Calculations on wurtzite GaN co-doped with Li (4.17% of cation sites) and Si (8.33% of cation sites) (fully relaxed, single Ga<sub>42</sub>Si<sub>4</sub>Li<sub>2</sub>N<sub>48</sub> SQS) with r2SCAN (remark: not checked against measurements) yield a kt² of 1.5 %.

Calculations on w-GaN:In with In at 8.33% of cation sites ((0001) film, ε<sub>xx</sub> = ε<sub>yy</sub> = +1%, single SQS cell (Ga<sub>44</sub>In<sub>4</sub>N<sub>48</sub>)) with LDA (remark: not checked against measurements) yield a kt² of 2.5 %.

Calculations on wurtzite GaN co-doped with Mg (8.33% of cation sites) and Hf (8.33% of cation sites) ((0001) film, ε<sub>xx</sub> = ε<sub>yy</sub> = +2%, single SQS cell (Ga<sub>40</sub>Mg<sub>4</sub>Hf<sub>4</sub>N<sub>48</sub>)) with LDA (remark: not checked against measurements) yield a kt² of 7.5 %.

With HSE06, we obtain for Zn/O co-substituted wurtzite GaN (4.17% of cation sites Zn, 4.17% of anion sites O) (fully relaxed, single Ga<sub>46</sub>Zn<sub>2</sub>N<sub>46</sub>O<sub>2</sub> SQS) (remark: not checked against measurements) a kt² of 1.7 %.